1. MgAl2O4 spinel [Fd-3m], P on Al's site: r2SCAN with HSE06 band edges (remark: a further charge may be stable) highest stable charge 2 e, lowest stable charge 0.00 e
2. tetragonal BaTiO3 [P4mm], Ce on Ba's site: r2SCAN with HSE06 band edges (remark: the perfect host is probably unstable at 0 K; a further charge may be stable; not checked against measurements) highest stable charge 2 e
3. luzonite Ga3AlAs4 [P-43m], Mg on Al's site, an ordered alloy: HSE06 (remark: not checked against measurements) highest stable charge 0.00 e, lowest stable charge -1 e
4. ordered Mg0.75Cd0.25Te [#215], nitrogen interstitial (N_i), ordered alloy: HSE06 (remark: a lower state may be missing; a charge may not be stable; this method missed its lab check) highest stable charge 2 e, lowest stable charge -3 e
5. SnZn2O4 [#91], substitutional scandium impurity at the zinc site (Sc_Zn), 4a site, CN = 6 (O), d_avg = 2.13 Å: DD-RSH-CAM (remark: a further charge may be stable; this method missed its lab check) highest stable charge 1 e, lowest stable charge 0.00 e
6. α-As2Te3 [#12], substitutional nickel impurity at the arsenic site (Ni_As), Wyckoff letter i, multiplicity 4, bonded to 6 Te, mean bond length 2.88 Å: HSE06 (remark: a charge may not be stable; this method missed its lab check) highest stable charge 1 e
7. rhombohedral Bi2Te3, substitutional hydrogen impurity at the tellurium site (H_Te), Wyckoff position 6c, coordinated by 3 Bi and 2 Te at 3.36 Å on average: HSE06 (remark: a charge may not be stable; this method missed its lab check) highest stable charge 1 e, lowest stable charge -3 e
8. Al7BN8 [#8], potassium interstitial (K_i), ordered alloy: HSE06 (remark: a lower state may be missing; the carriers may be the host's own; a further charge may be stable; this method missed its lab check) highest stable charge 1 e
9. tetragonal MgF2, nickel interstitial (Ni_i): HSE06 (remark: a lower state may be missing; this method missed its lab check) highest stable charge 2 e, lowest stable charge -1 e
10. C-type Sc2O3, substitutional strontium impurity at the scandium site (Sr_Sc), 8a site, CN = 6 (O), d_avg = 2.12 Å: DD-RSH-CAM (remark: this method missed its lab check) highest stable charge 1 e
11. ordered ZnSe0.25S0.75 [#215], substitutional rhodium impurity at the zinc site (Rh_Zn), ordered alloy: HSE06 highest stable charge 1 e, lowest stable charge -1 e
12. ordered AlSb0.75As0.25 [#215], tantalum interstitial (Ta_i), ordered alloy: HSE06 (remark: a lower state may be missing; this method missed its lab check) highest stable charge 2 e, lowest stable charge 0.00 e
13. wurtzite BeO, substitutional iridium impurity at the beryllium site (Ir_Be): HSE06 (remark: a further charge may be stable) highest stable charge 3 e, lowest stable charge -5 e
14. ordered Ga0.75Al0.25P [#215], substitutional molybdenum impurity at the gallium site (Mo_Ga), ordered alloy: HSE06 highest stable charge 1 e, lowest stable charge -1 e
15. monoclinic As2Se3 [#14], substitutional chromium impurity at the arsenic site (Cr_As), occupying 4e with 3 Se neighbours at an average 2.42 Å: HSE06 (remark: a further charge may be stable; a charge may not be stable; this method missed its lab check) highest stable charge 1 e
16. ordered In0.5Al0.5P [#115], carbon interstitial (C_i): r2SCAN with HSE06 band edges (remark: a lower state may be missing; a charge may not be stable) highest stable charge 2 e
17. ordered AlSb0.125As0.875 [#216], substitutional molybdenum impurity at the aluminum site (Mo_Al), ordered alloy, 16e Wyckoff site, mixed As3Sb1 coordination shell, average bond length 2.49 Å: DD-RSH-CAM highest stable charge 1 e, lowest stable charge -1 e
18. tetragonal PbTiO₃, erbium atom occupying a lead lattice site: HSE06 (remark: a further charge may be stable; this method missed its lab check) highest stable charge 1 e, lowest stable charge 0.00 e
19. GaAl7N8 [Cm], Bi on Al's site, an ordered alloy, on the 4b site with 4 N neighbours at a mean 1.89 Å: DD-RSH-CAM highest stable charge 2 e, lowest stable charge -2 e
20. YAl3N4 [Cm], Ba on Al's site, an ordered alloy, on the 2a site with 4 N neighbours at a mean 1.96 Å: r2SCAN with HSE06 band edges (remark: a further charge may be stable; this method missed its lab check) highest stable charge 0.00 e, lowest stable charge -1 e
21. ordered GeSe0.25S0.75 [#2], molybdenum interstitial (Mo_i), ordered alloy: DD-RSH-CAM (remark: a lower state may be missing; a charge may not be stable; a further charge may be stable; this method missed its lab check) highest stable charge 4 e, lowest stable charge -4 e
22. ordered Ga0.5Al0.5Sb [#115], substitutional potassium impurity at the gallium site (K_Ga), ordered alloy: r2SCAN+rVV10 with HSE06 band edges (remark: a further charge may be stable; a charge may not be stable) highest stable charge 0.00 e
23. rhombohedral LaAlO3 [R-3c], Ta on La's site: r2SCAN with HSE06 band edges (remark: a further charge may be stable) highest stable charge 2 e, lowest stable charge -1 e
24. zinc blende ZnS, arsenic interstitial (As_i): HSE06 (remark: a lower state may be missing; a further charge may be stable; the guest may have taken a host atom's site; this method missed its lab check) highest stable charge 3 e
25. ZrSiO4 [I41/amd], W on Zr's site: DD-RSH-CAM highest stable charge 2 e
26. Ge4Se3S [P-1], Ti on Ge's site, an ordered alloy, on the 2i site with 1 S + 2 Se neighbours at a mean 2.53 Å: HSE06 (remark: a further charge may be stable; this method missed its lab check) highest stable charge 1 e
27. alpha-AlF3 [#167], substitutional vanadium impurity at the aluminum site: HSE06 (remark: a further charge may be stable; the carriers may be the host's own; a charge may not be stable; this method missed its lab check) highest stable charge 2 e
28. galena (PbS) [Fm-3m], interstitial Mn: r2SCAN+rVV10 with HSE06 band edges (remark: a lower state may be missing; a further charge may be stable; this method missed its lab check) highest stable charge 2 e, lowest stable charge 1 e
29. HfZrO4 [P21], Sr on Hf's site, an ordered alloy: DD-RSH-CAM (remark: a further charge may be stable) highest stable charge 0.00 e, lowest stable charge -2 e
30. hexagonal CdSe, silver interstitial (Ag_i): r2SCAN+rVV10 with HSE06 band edges (remark: a lower state may be missing) highest stable charge 1 e, lowest stable charge 0.00 e
31. ordered Ga0.875Al0.125As [#216], copper interstitial (Cu_i), ordered alloy: r2SCAN with HSE06 band edges (remark: a lower state may be missing; a charge may not be stable; a further charge may be stable) highest stable charge 1 e
32. 3R-MoS2, substitutional bismuth impurity at the sulfur site (Bi_S), 3a site, CN = 3 (Mo), d_avg = 2.40 Å: DD-RSH-CAM (remark: this method missed its lab check) highest stable charge 0.00 e, lowest stable charge -1 e